Simulation summary

Compound; Method; Activation barrier from the adsorbed reactant [eV]
surface step CH3CH2CH2C(ads) → CH3CH2CHC(ads) + H(ads) on CsCl-structured RuSi(110) with mixed Ru/Si termination; RPBE//rev-vdW-DF2; 0.53